First-principles data

At the HSE06 level, Hf4MnFe3 (P4/mmm) shows a computed band gap of 0.00 eV.